Simulation summary

S4 Sn1 Ta1 (No. 12), two-dimensional (2D) nanosheet, 1-layer slab
functional: LDA
remark: doubtful
electron work function: 5.82 eV

TaNb7As2P6 (Cm)
functional: r²SCAN
unit-cell edge length a: 15.35 Å
cell length b: 3.356 Å
lattice constant c: 12.00 Å